DFT results

Al2 Hf1 Mg1 (P4/mmm), neutral aluminum vacancy defect, 32 atoms per supercell by mBEEF -> density of states within about 0.4 eV of the Fermi level 0.327 states/eV per atom
EuCd2Sb2 (P-3m1), neutral Cd-on-Eu antisite, 30-atom cell by DFT-PBEsol -> density of states within about 0.4 eV of the Fermi level 1.253 states/eV per atom, spin polarisation near the Fermi level 91.34 %, net spin moment of the cell 34.18 μB, largest spin moment on one atom 6.840 μB
Na2RuF6 (P-31m), Cd substituting for Na, 1 in 6 by AM05 -> density of states within about 0.4 eV of the Fermi level 0.457 states/eV per atom, spin polarisation near the Fermi level -97.16 %, net spin moment of the cell 5 μB, largest spin moment on one atom 1.319 μB
Al3 Ga1 Hf2 (R-3m), substitutional scandium on the hafnium site, sublattice concentration 1/8 by DFT (LDA) -> density of states within about 0.4 eV of the Fermi level 0.376 states/eV per atom
Mo1 S3 Se1 Ta1 (P3m1), substitutional arsenic on the selenium site (next to 3 Ta), sublattice concentration 1/6 by HSE06+D3(BJ) -> density of states within about 0.4 eV of the Fermi level 0.293 states/eV per atom
Ta3Nb2 (I4/mmm) by hybrid DFT (HSE06) -> density of states within about 0.4 eV of the Fermi level 1.133 states/eV per atom
Au4 Ta1 (I4/m) by DFT (r2SCAN) -> density of states within about 0.4 eV of the Fermi level 0.611 states/eV per atom, shear modulus (Hill average) 26.29 GPa, Young's modulus (Hill average) 75.27 GPa, elastic constant C11 216.0 GPa, elastic constant C12 174.8 GPa, elastic constant C13 161.8 GPa
Ir2RhAl8 (Immm) by r²SCAN+SOC -> density of states within about 0.4 eV of the Fermi level 0.242 states/eV per atom
Al8 Cu4 La1 (Immm), neutral lanthanum on the aluminum site (site 2 of 4), 26 atoms per supercell by hybrid DFT (HSE06) -> density of states within about 0.4 eV of the Fermi level 0.286 states/eV per atom
Pd3AgCu2 (P4/mmm), neutral Pd vacancy (8-fold site), 24-atom cell by hybrid DFT (HSE06) (remark: doubtful) -> density of states within about 0.4 eV of the Fermi level 0.314 states/eV per atom
Sc2PAs (P4/mmm), neutral H interstitial, 32-atom cell by HISS -> density of states within about 0.4 eV of the Fermi level 0.098 states/eV per atom
Au3 Sc4 Sn1 (R-3m), substitutional germanium on the tin site, sublattice concentration 1/4 by MS-B86bl -> density of states within about 0.4 eV of the Fermi level 0.658 states/eV per atom